{"compound": "initially bare β-Si3N4(10-10), after replacing 6.0 N per nm² by 3 F each", "system": "reaction N(surface) + 3 HF(g) → 3 F(surface) + NH3(g), 1.32 nm² cell", "method": "r2SCAN+rVV10", "remark": "not checked against measurements; a rebuilt layer, which a real surface needn't reach", "avg. reaction energy, zero to current coverage [eV]": -5.17, "avg. reaction energy, initial coverage 4.5 nm⁻², final coverage as stated [eV]": -3.04}